{"compound": "(100) Cs2ReFBr5 surface", "space_group": "#107", "system": "film 14.9 angstroms in thickness", "method": "PBEsol", "remark": "not the ground state", "γ_surf [J m-2]": 0.09}